First-principles data

[PBEsol] CdLi2STe in P3m1: formation energy per atom = -0.87 eV/atom
[r2SCAN] Ti6GeSb in Pm-3: formation energy per atom = -0.43 eV/atom
[rev-vdW-DF2] Sn2V2S5Se3 in Pm: formation energy per atom = -0.59 eV/atom
[HSE06] Re3V3Sb2 in R32 (remark: doubtful: it includes the strain energy of another functional's geometry): formation energy per atom = -0.02 eV/atom
[MS1] Ti2CrSiC4 in P3m1 (remark: doubtful: it includes the strain energy of another functional's geometry): formation energy per atom = 0.03 eV/atom
[LDA] SrCu2CdSb2 in P-3m1: formation energy per atom = -0.32 eV/atom
[r2SCAN] Ru2ReSb in I4/mmm: formation energy per atom = 0.42 eV/atom
[PBEsol] Ce2CuRh5B2 in I4/mmm: formation energy per atom = -0.57 eV/atom
[PBEsol] Pb2SnSr3Ba3Ge3 in C2: formation energy per atom = -0.63 eV/atom
[PET-OMat-S (machine-learned potential)] Ga2NiMgCa in P4/mmm: formation energy per atom = -0.27 eV/atom
[r2SCAN] BePb4S3Se2 in I4/mmm: formation energy per atom = -0.58 eV/atom
[HSE06] Ag5Mg in P-62m (remark: doubtful: it includes the strain energy of another functional's geometry): formation energy per atom = -0.10 eV/atom
[optPBE-vdW] SnPb4Se2Te3 in R-3m: formation energy per atom = -0.46 eV/atom
[MACE-MPA-0 (machine-learned potential)] VSi4 in Im-3m: formation energy per atom = 0.11 eV/atom
[PBEsol] Ru4Ni3 in I4/mmm: formation energy per atom = 0.12 eV/atom
[r2SCAN] ZrYSbO6 in P-31m: formation energy per atom = -2.96 eV/atom
[rVV10] VBr2Cl in Ama2: formation energy per atom = -1.26 eV/atom
[PBEsol] Sr2CdPBi in P4/mmm: formation energy per atom = -0.63 eV/atom
[r2SCAN] C36H30Te6 in P-1 (remark: doubtful: it includes the strain energy of another functional's geometry): formation energy per atom = 0.07 eV/atom
[RPA@PBEsol] Fe3Ni in Cmmm (remark: doubtful: it includes the strain energy of another functional's geometry): formation energy per atom = 0.01 eV/atom
[r2SCAN] Ga5IrTi in P4/mmm: formation energy per atom = -0.42 eV/atom
[WC] MgZn3Hf4N8 in C2 (remark: doubtful: it includes the strain energy of another functional's geometry): formation energy per atom = -1.29 eV/atom
[PBEsol] TlPdSr in P-62m: formation energy per atom = -0.54 eV/atom
[PBEsol] Zn2CaCs2S4 in C2/m: formation energy per atom = -1.30 eV/atom
[rSCAN] SrCa2Tl4O9 in R32 (remark: doubtful: it includes the strain energy of another functional's geometry): formation energy per atom = -1.64 eV/atom
[r2SCAN] IrCoSi4 in P4/mmm: formation energy per atom = -0.47 eV/atom
[r2SCAN] AlTlPAs in Pmm2: formation energy per atom = -0.24 eV/atom
[MS-B86bl] AgCu2Hf3S8 in R-3m (remark: doubtful: it includes the strain energy of another functional's geometry): formation energy per atom = -0.95 eV/atom
[SevenNet-0 (machine-learned potential)] Zn3Hg2Se3Te2 in R3m: formation energy per atom = -0.42 eV/atom
[r2SCAN] CoPS in Pca21: formation energy per atom = -0.62 eV/atom
[SevenNet-0 (machine-learned potential)] Al2CoCu2Nb in Pmma: formation energy per atom = -0.27 eV/atom
[PBEsol] Ta2WCo5Ni4 in Pmm2: formation energy per atom = -0.24 eV/atom